Calculated properties

* KNbO3 (space group Pm-3m), +2.25% biaxial strain in the (001) plane: GGA-PBEsol density ρ 4.554 g cm⁻³, average nearest-neighbor distance ⟨dNN⟩ 2.173 angstrom, minimum distance from K to its nearest neighbors 2.839 angstrom, distance from potassium to the furthest atom in its first coordination sphere 2.881 angstrom, relative change in the (001) interplanar spacing -0.771 %; vs lab value: unstrained KNbO3 (cubic perovskite, Pm-3m): density = 4.634 g/cm³ (calculated from crystal structure)
* WTcO6 (space group P4/mmm): optB88-vdW DOS near EF (about ±0.2 eV) 0.200 states/eV per atom